Relaxed structures from a DFT study of interstitial Na at the Te core of the 30° Shockley partial in CdTe (F-43m)

They can include metastable forms and reference structures, such as a clean host or a free molecule. Learned potentials proposed many of the starting structures, and made any amorphous part.

The defect in the dipole's cell (Cd288NaTe288, charge +2, net moment 1 μB), relaxed in r2SCAN:
577
Lattice="24.8616 -22.7179 1.0841 23.4425 22.7179 -1.3517 0 0 18.5481" pbc="T T T"
Cd 33.178 11.857 -0.661
Cd 17.096 11.778 -0.555
Te 17.125 14.634 -0.55
Te 27.885 7.085 -0.455
Cd 22.493 8.005 -0.451
Cd 30.542 8.054 -0.527
Te 22.478 10.848 -0.488
Te 30.518 10.881 -0.548
Cd 25.155 11.802 -0.487
Te 25.173 14.643 -0.459
Cd 19.818 15.563 -0.469
Cd 27.848 15.609 -0.499
Cd 27.958 4.254 -0.361
Te 19.884 18.413 -0.384
Te 27.9 18.45 -0.409
Cd 22.578 19.376 -0.359
Cd 25.523 0.467 -0.152
Te 30.86 -0.507 -0.141
Cd 17.437 0.369 -0.116
Cd 33.473 0.515 -0.14
Cd 31.094 -3.345 0.1
Te 36.62 -4.2 0.2
Te 17.771 -8.042 0.348
Cd 36.598 -7.082 0.318
Cd 15.062 -3.249 0.328
Cd 12.415 -7.106 0.612
Cd 39.331 -3.378 0.608
Te 9.735 -8.039 0.74
Te 12.419 -4.296 0.693
Cd 7.124 -3.269 0.865
Te 39.595 -0.502 0.916
Te 47.611 -0.498 0.882
Cd 44.958 0.469 0.929
Te 7.292 -0.423 1.022
Cd 4.625 0.504 1.105
Na 10.544 1.465 1.075
Te 4.871 3.337 1.321
Cd 7.568 4.272 1.329
Cd 39.955 4.373 1.328
Te 7.657 7.109 1.442
Te 39.931 7.176 1.41
Cd 37.23 0.757 1.568
Te 13.138 3.194 1.595
Te 37.253 3.511 1.64
Cd 10.354 8.024 1.559
Cd 34.535 8.121 1.63
Te 34.532 10.933 1.647
Cd 13.07 11.809 1.636
Te 15.762 7.048 1.726
Cd 15.845 4.2 1.756
Te 31.897 7.112 1.788
Cd 18.451 7.99 1.815
Te 18.444 10.842 1.771
Te 26.502 10.864 1.83
Cd 21.129 11.782 1.828
Cd 29.172 11.824 1.774
Te 21.158 14.63 1.849
Te 29.178 14.659 1.811
Te 21.268 3.3 1.925
Cd 31.932 4.291 1.87
Te 23.858 7.079 1.873
Cd 26.529 8.028 1.86
Cd 23.841 15.583 1.864
Cd 26.586 19.398 1.921
Te 29.305 3.291 1.966
Cd 23.938 4.242 1.963
Te 23.906 18.427 1.952
Cd 13.773 0.278 2.106
Te 18.876 -0.497 2.193
Te 26.861 -0.492 2.184
Te 34.86 -0.5 2.191
Cd 21.519 0.475 2.151
Cd 29.512 0.466 2.168
Cd 24.405 -18.444 2.449
Te 24.377 -4.257 2.374
Te 32.49 -4.261 2.433
Cd 19.024 -3.321 2.439
Cd 27.049 -3.326 2.365
Te 21.723 -19.42 2.519
Te 24.474 -15.609 2.531
Cd 27.155 -14.653 2.505
Te 27.177 -11.814 2.522
Cd 29.862 -10.883 2.538
Te 21.783 -8.029 2.539
Te 29.85 -8.036 2.488
Cd 24.456 -7.092 2.479
Cd 32.534 -7.121 2.545
Cd 35.18 -3.366 2.48
Cd 19.175 -14.619 2.626
Te 35.243 -11.841 2.617
Cd 21.824 -10.859 2.568
Te 16.38 -4.293 2.612
Te 19.147 -11.799 2.672
Te 37.946 -8.041 2.651
Cd 16.426 -7.114 2.673
Cd 13.774 -10.876 2.847
Te 13.761 -8.059 2.907
Cd 40.644 -7.146 2.85
Te 40.7 -4.282 2.926
Cd 43.414 -3.364 3.02
Cd 11.118 -3.339 3.024
Cd 8.404 -7.094 3.065
Te 8.433 -4.26 3.16
Te 43.6 -0.515 3.232
Cd 40.987 0.515 3.241
Te 11.203 -0.504 3.348
Te 3.329 -0.476 3.433
Cd 8.511 0.449 3.468
Cd 0.662 0.477 3.471
Te 8.966 3.301 3.635
Te 41.19 3.318 3.63
Cd 38.59 8.109 3.742
Cd 11.729 4.239 3.839
Te 11.7 7.078 3.886
Te 35.902 7.209 3.938
Cd 35.855 4.413 3.972
Cd 14.404 7.986 4.038
Te 14.409 10.847 3.967
Cd 33.176 11.854 3.974
Te 17.222 3.295 4.127
Te 19.819 7.08 4.147
Cd 30.538 8.052 4.109
Te 22.48 10.854 4.15
Te 30.515 10.88 4.088
Cd 17.098 11.778 4.085
Te 17.126 14.634 4.087
Cd 27.849 15.598 4.139
Te 33.283 3.319 4.195
Cd 19.904 4.242 4.229
Te 27.881 7.083 4.181
Cd 22.502 8.013 4.188
Cd 25.158 11.801 4.151
Te 25.174 14.642 4.179
Cd 19.819 15.562 4.168
Te 27.903 18.439 4.231
Te 25.294 3.293 4.296
Cd 27.95 4.252 4.276
Te 19.884 18.413 4.252
Cd 22.578 19.374 4.275
Te 22.845 -0.483 4.495
Te 30.865 -0.507 4.501
Cd 17.598 0.499 4.507
Cd 25.505 0.465 4.49
Cd 33.478 0.514 4.5
Te 14.974 -0.52 4.579
Cd 28.414 -18.439 4.739
Te 28.418 -4.264 4.694
Cd 23.026 -3.313 4.689
Cd 31.096 -3.345 4.737
Te 25.728 -19.406 4.759
Cd 20.432 -18.435 4.845
Te 28.494 -15.601 4.819
Cd 25.832 -10.873 4.84
Te 25.806 -8.035 4.8
Cd 28.485 -7.107 4.801
Te 20.364 -4.264 4.764
Te 36.617 -4.204 4.835
Te 20.472 -15.607 4.937
Cd 31.186 -14.669 4.853
Cd 23.151 -14.65 4.854
Te 23.154 -11.816 4.883
Te 31.216 -11.822 4.859
Cd 33.909 -10.902 4.94
Te 33.913 -8.039 4.872
Cd 20.436 -7.095 4.862
Cd 15.051 -3.335 4.931
Cd 17.803 -10.862 4.999
Te 17.767 -8.039 4.994
Cd 36.595 -7.086 4.954
Te 15.124 -11.795 5.156
Cd 12.422 -7.138 5.241
Cd 39.327 -3.379 5.244
Te 12.419 -4.318 5.323
Te 9.735 -8.041 5.373
Cd 7.143 -3.347 5.512
Te 47.603 -0.499 5.501
Te 39.592 -0.503 5.55
Cd 44.951 0.47 5.557
Cd 12.559 0.427 5.742
Te 7.316 -0.503 5.795
Cd 4.65 0.495 5.77
Te 4.913 3.324 5.959
Cd 7.623 4.246 5.988
Cd 39.954 4.374 5.964
Te 39.93 7.176 6.048
Te 7.674 7.088 6.082
Cd 37.23 0.759 6.205
Te 13.037 3.231 6.165
Cd 10.382 7.981 6.237
Te 37.252 3.513 6.278
Cd 34.534 8.117 6.266
Te 34.53 10.93 6.282
Cd 13.064 11.808 6.274
Cd 15.761 4.13 6.402
Te 15.742 7.003 6.364
Te 31.895 7.109 6.424
Te 18.436 10.825 6.409
Cd 29.171 11.819 6.413
Te 29.181 14.653 6.45
Cd 31.929 4.288 6.505
Te 23.856 7.073 6.511
Cd 18.423 7.969 6.455
Cd 26.527 8.023 6.498
Te 26.501 10.859 6.468
Cd 21.121 11.77 6.467
Te 21.152 14.62 6.486
Cd 23.834 15.575 6.502
Te 21.258 3.294 6.571
Te 29.301 3.289 6.601
Cd 23.932 4.237 6.604
Te 23.899 18.419 6.587
Cd 26.58 19.388 6.559
Te 26.855 -0.495 6.82
Te 34.863 -0.501 6.83
Cd 21.507 0.47 6.808
Cd 29.507 0.464 6.805
Te 18.849 -0.499 6.853
Te 24.379 -4.26 7.013
Cd 27.051 -3.328 7.004
Cd 24.406 -18.445 7.082
Cd 27.154 -14.655 7.137
Te 29.851 -8.037 7.124
Cd 24.456 -7.095 7.117
Te 32.492 -4.261 7.07
Cd 35.182 -3.368 7.118
Cd 19.001 -3.336 7.074
Te 21.724 -19.42 7.154
Te 24.473 -15.61 7.165
Te 27.177 -11.816 7.157
Cd 21.824 -10.861 7.207
Cd 29.861 -10.883 7.171
Te 21.782 -8.031 7.181
Cd 32.535 -7.119 7.177
Cd 19.175 -14.619 7.264
Te 35.248 -11.872 7.266
Te 19.146 -11.8 7.309
Te 37.943 -8.042 7.288
Cd 16.419 -7.098 7.315
Te 16.349 -4.277 7.276
Cd 13.772 -10.872 7.487
Cd 40.642 -7.147 7.486
Te 13.755 -8.055 7.554
Te 40.697 -4.282 7.561
Cd 8.414 -7.113 7.712
Cd 43.411 -3.363 7.654
Cd 11.139 -3.341 7.663
Te 8.459 -4.282 7.816
Te 43.596 -0.514 7.862
Cd 40.983 0.515 7.875
Te 3.283 -0.484 8.05
Te 11.414 -0.562 8.066
Cd 0.626 0.483 8.095
Cd 8.735 0.492 8.092
Te 8.984 3.309 8.317
Te 41.189 3.317 8.266
Cd 38.588 8.108 8.379
Cd 11.748 4.091 8.543
Te 11.723 6.978 8.549
Cd 35.853 4.413 8.609
Te 35.9 7.209 8.576
Te 14.404 10.838 8.601
Cd 33.171 11.828 8.615
Cd 14.394 7.976 8.67
Cd 30.534 8.042 8.747
Te 30.508 10.869 8.727
Cd 17.092 11.773 8.72
Te 17.121 14.63 8.723
Te 17.16 3.27 8.773
Te 33.281 3.318 8.831
Te 19.803 7.052 8.78
Te 27.877 7.077 8.819
Cd 22.486 7.995 8.823
Te 22.473 10.839 8.786
Cd 25.151 11.792 8.788
Te 25.17 14.634 8.815
Cd 19.814 15.56 8.803
Cd 27.845 15.594 8.776
Te 25.292 3.289 8.932
Cd 19.856 4.206 8.867
Cd 27.949 4.246 8.912
Te 19.877 18.411 8.886
Te 27.899 18.433 8.865
Cd 22.569 19.373 8.907
Te 14.695 -0.599 9.087
Te 22.842 -0.49 9.135
Te 30.865 -0.51 9.136
Cd 17.383 0.453 9.083
Cd 25.503 0.462 9.128
Cd 33.477 0.514 9.136
Te 28.42 -4.268 9.331
Cd 23.022 -3.322 9.323
Te 25.73 -19.404 9.391
Cd 28.422 -18.445 9.363
Te 28.493 -15.606 9.448
Te 25.809 -8.037 9.437
Cd 28.488 -7.111 9.438
Te 20.356 -4.261 9.397
Cd 31.098 -3.348 9.375
Cd 20.432 -18.435 9.48
Cd 23.153 -14.652 9.49
Cd 31.182 -14.668 9.475
Te 23.156 -11.819 9.52
Te 31.215 -11.821 9.49
Cd 25.834 -10.875 9.477
Te 33.913 -8.031 9.506
Cd 20.431 -7.092 9.501
Te 36.619 -4.203 9.473
Te 20.473 -15.608 9.572
Cd 17.801 -10.863 9.635
Cd 33.905 -10.89 9.565
Te 17.764 -8.04 9.629
Cd 36.598 -7.085 9.592
Cd 14.984 -3.352 9.622
Te 15.122 -11.795 9.794
Cd 12.403 -7.156 9.895
Cd 39.329 -3.379 9.882
Te 9.724 -8.07 10.022
Te 12.36 -4.345 10.007
Cd 7.135 -3.329 10.144
Te 47.586 -0.5 10.13
Te 39.595 -0.502 10.189
Cd 44.937 0.472 10.192
Te 7.268 -0.484 10.297
Cd 4.617 0.504 10.362
Te 4.893 3.33 10.599
Cd 7.598 4.267 10.622
Cd 39.953 4.373 10.6
Te 7.662 7.109 10.711
Te 39.929 7.175 10.684
Cd 37.231 0.757 10.842
Cd 10.369 8.007 10.824
Te 13.128 3.19 10.911
Te 37.251 3.511 10.914
Cd 34.534 8.114 10.907
Te 34.53 10.926 10.927
Cd 13.069 11.806 10.911
Te 15.766 7.058 11.005
Te 18.443 10.842 11.045
Cd 15.78 4.208 11.077
Cd 31.93 4.286 11.143
Te 23.848 7.066 11.147
Te 31.894 7.107 11.062
Cd 18.453 7.992 11.093
Cd 26.519 8.016 11.135
Te 26.495 10.852 11.105
Cd 21.128 11.78 11.101
Cd 29.165 11.812 11.052
Te 21.152 14.627 11.121
Te 29.17 14.645 11.089
Cd 23.834 15.579 11.135
Te 21.245 3.289 11.201
Te 29.301 3.287 11.238
Cd 23.921 4.227 11.238
Te 23.891 18.422 11.219
Cd 26.569 19.394 11.186
Te 18.755 -0.488 11.427
Cd 21.431 0.457 11.406
Cd 29.509 0.463 11.44
Te 26.858 -0.497 11.452
Te 34.863 -0.501 11.466
Cd 13.61 0.37 11.453
Te 24.378 -4.261 11.647
Cd 27.05 -3.33 11.638
Cd 24.406 -18.444 11.714
Te 32.492 -4.263 11.708
Cd 18.994 -3.313 11.702
Te 21.723 -19.419 11.789
Te 24.476 -15.609 11.801
Cd 27.159 -14.658 11.77
Te 27.18 -11.818 11.793
Cd 21.824 -10.863 11.842
Cd 29.865 -10.888 11.807
Te 21.784 -8.033 11.814
Te 29.852 -8.041 11.762
Cd 24.457 -7.096 11.753
Cd 32.536 -7.122 11.817
Cd 35.182 -3.367 11.755
Cd 19.174 -14.621 11.899
Te 35.246 -11.853 11.889
Te 19.146 -11.802 11.944
Te 37.945 -8.043 11.926
Te 16.353 -4.29 11.909
Cd 16.416 -7.113 11.955
Cd 13.772 -10.88 12.129
Cd 40.643 -7.148 12.124
Te 13.754 -8.064 12.199
Te 40.698 -4.283 12.199
Cd 43.412 -3.363 12.292
Cd 8.4 -7.118 12.35
Te 8.431 -4.291 12.447
Cd 11.095 -3.3 12.353
Te 43.6 -0.515 12.506
Cd 40.986 0.514 12.516
Te 11.165 -0.491 12.634
Cd 8.572 0.551 12.595
Te 3.264 -0.478 12.659
Cd 0.61 0.482 12.721
Te 8.962 3.349 12.942
Te 41.188 3.317 12.902
Cd 38.59 8.106 13.018
Cd 11.718 4.225 13.14
Cd 35.855 4.411 13.248
Te 11.705 7.073 13.164
Te 35.903 7.207 13.216
Te 14.409 10.848 13.244
Cd 14.405 7.986 13.318
Cd 33.175 11.851 13.254
Te 17.22 3.293 13.409
Te 19.818 7.077 13.424
Cd 30.536 8.048 13.383
Te 22.476 10.85 13.424
Te 30.514 10.876 13.364
Cd 17.097 11.778 13.36
Cd 25.153 11.796 13.425
Te 17.125 14.635 13.361
Cd 19.818 15.563 13.442
Cd 27.836 15.594 13.411
Te 33.283 3.318 13.469
Cd 19.896 4.239 13.516
Cd 27.948 4.247 13.548
Te 27.879 7.079 13.454
Cd 22.5 8.009 13.464
Te 25.162 14.636 13.452
Te 19.881 18.413 13.526
Te 27.873 18.432 13.497
Cd 22.574 19.376 13.547
Te 25.291 3.291 13.566
Te 22.82 -0.483 13.732
Cd 25.484 0.461 13.745
Te 30.866 -0.509 13.772
Cd 17.553 0.49 13.815
Cd 33.478 0.514 13.774
Te 14.921 -0.495 13.872
Te 25.718 -19.405 14.029
Cd 28.406 -18.438 14.001
Te 20.354 -4.258 14.016
Te 28.419 -4.267 13.968
Cd 23.016 -3.311 13.954
Cd 31.096 -3.346 14.01
Cd 20.431 -18.436 14.115
Te 28.494 -15.6 14.088
Cd 23.153 -14.651 14.125
Cd 31.187 -14.668 14.119
Te 31.216 -11.821 14.131
Cd 25.834 -10.875 14.111
Te 25.808 -8.036 14.073
Te 33.914 -8.037 14.144
Cd 20.432 -7.089 14.13
Cd 28.487 -7.109 14.073
Te 36.62 -4.203 14.11
Te 20.473 -15.608 14.209
Te 23.156 -11.817 14.156
Cd 33.909 -10.9 14.205
Cd 36.597 -7.085 14.227
Cd 15.024 -3.299 14.232
Cd 17.804 -10.867 14.271
Te 17.769 -8.045 14.265
Te 15.126 -11.799 14.435
Cd 12.414 -7.12 14.529
Cd 39.33 -3.379 14.519
Te 12.399 -4.303 14.636
Te 9.733 -8.046 14.661
Cd 7.107 -3.331 14.763
Te 7.169 -0.482 14.841
Te 39.598 -0.503 14.83
Te 47.601 -0.497 14.779
Cd 44.949 0.469 14.835
Cd 4.538 0.512 15.001
Cd 12.483 0.365 15.102
Te 4.871 3.333 15.243
Cd 7.57 4.27 15.228
Cd 39.956 4.371 15.239
Te 39.933 7.173 15.322
Te 13.045 3.198 15.448
Te 7.66 7.105 15.366
Cd 37.234 0.756 15.482
Cd 10.367 8.001 15.485
Cd 34.535 8.12 15.542
Cd 13.065 11.813 15.547
Te 37.254 3.511 15.553
Te 15.744 6.988 15.639
Te 34.532 10.932 15.561
Cd 15.771 4.106 15.701
Te 31.896 7.11 15.698
Cd 18.421 7.966 15.732
Te 18.435 10.823 15.683
Te 26.499 10.86 15.742
Cd 21.119 11.77 15.741
Cd 29.168 11.816 15.687
Te 29.166 14.649 15.723
Te 21.275 3.299 15.844
Cd 31.93 4.289 15.779
Te 23.86 7.078 15.787
Cd 26.531 8.025 15.773
Te 21.15 14.62 15.76
Cd 23.832 15.576 15.776
Cd 26.571 19.392 15.831
Te 29.302 3.29 15.873
Cd 23.942 4.242 15.879
Te 23.891 18.421 15.861
Te 18.882 -0.486 16.123
Te 26.849 -0.493 16.076
Te 34.864 -0.5 16.104
Cd 21.526 0.471 16.068
Cd 29.502 0.464 16.072
Te 24.373 -4.256 16.278
Te 32.491 -4.259 16.344
Cd 19.005 -3.317 16.332
Cd 27.046 -3.325 16.273
Te 21.718 -19.42 16.427
Cd 24.398 -18.442 16.351
Te 24.473 -15.608 16.439
Cd 27.154 -14.652 16.405
Te 27.177 -11.813 16.43
Cd 29.861 -10.882 16.443
Te 21.782 -8.028 16.448
Te 29.851 -8.035 16.398
Cd 24.455 -7.092 16.387
Cd 32.535 -7.117 16.449
Cd 35.182 -3.367 16.392
Cd 19.178 -14.622 16.538
Te 35.245 -11.856 16.537
Cd 21.825 -10.858 16.478
Te 16.365 -4.282 16.533
Te 19.15 -11.802 16.582
Te 37.945 -8.038 16.563
Cd 16.422 -7.097 16.584
Cd 13.772 -10.867 16.762
Te 13.759 -8.051 16.83
Cd 40.644 -7.145 16.761
Te 40.701 -4.28 16.837
Cd 43.416 -3.362 16.931
Cd 8.39 -7.106 16.985
Cd 11.063 -3.319 16.955
Te 8.397 -4.278 17.08
Te 43.607 -0.514 17.147
Cd 8.558 0.403 17.093
Cd 40.992 0.514 17.154
Te 3.282 -0.481 17.337
Te 11.159 -0.543 17.351
Cd 0.626 0.479 17.378
Te 41.191 3.317 17.542
Te 8.951 3.297 17.571
Cd 11.74 4.189 17.737
Cd 38.59 8.107 17.652
Te 11.715 7.035 17.816
Cd 35.855 4.413 17.883
Te 35.902 7.209 17.85
Cd 14.41 7.984 17.933
Te 14.407 10.844 17.875
Te 17.209 3.226 18.038
Te 33.282 3.32 18.105
Cd 19.87 4.215 18.137
Te 19.813 7.061 18.054
Te 25.304 3.295 18.207
Te 14.83 -0.547 18.252
Te 22.868 -0.484 18.398
Cd 28.391 -18.428 18.642
Te 28.415 -4.264 18.603
Cd 23.023 -3.316 18.595
Te 25.711 -19.404 18.666
Te 28.484 -15.593 18.727
Te 25.806 -8.033 18.71
Cd 28.485 -7.107 18.711
Te 20.36 -4.257 18.66
Cd 20.434 -18.436 18.757
Te 20.475 -15.608 18.848
Cd 31.172 -14.656 18.759
Cd 23.155 -14.65 18.765
Te 23.156 -11.816 18.794
Te 31.212 -11.811 18.768
Cd 25.834 -10.872 18.751
Cd 33.902 -10.882 18.839
Te 33.912 -8.024 18.781
Cd 20.435 -7.085 18.77
Cd 17.805 -10.864 18.907
Te 15.127 -11.797 19.065
